Computed values

Formula & Space group & Case & Theory & Remark & Vacuum work function [eV] \\
\hline
orthorhombic Pd₃As₂(0 1 0) & Ibam, No. 72 & 5.1 Å film & DFT (PBEsol) & - & 4.4 \\
Cu2InSn & Pmmn & (100) surface, 4.1 Å film & r2SCAN meta-GGA & - & 4.4 \\
tetragonal RuMnSe₂ & P4̄m2, No. 115 & 2D slab, 2 layers & r2SCAN+D3(BJ) & doubtful & 4.5 \\
tetragonal IrMnCaGe₂(1 0 0) & I4̄m2, No. 119 & 8.0 Å film & v2-sregTM & - & 3.8 \\
orthorhombic Mo₂Si₃C₅(0 1 0) & Imm2, No. 44 & 15.3 Å film & r2SCAN+SOC & - & 5.1 \\
monoclinic AgCoY₄(1 1 0) & C2/c, No. 15 & 13.5 Å film & HSE06 hybrid DFT & - & 3.2 \\
tetragonal Ru₂CsAs₂(1 0 1) & I4/mmm, No. 139 & 15.5 Å film & r2SCAN+D3(BJ)-ATM & - & 3.9 \\
tetragonal In₄GeS₃(1 0 0) & I4/mmm, No. 139 & 8.4 Å film & DFT (PBEsol) & - & 4.2 \\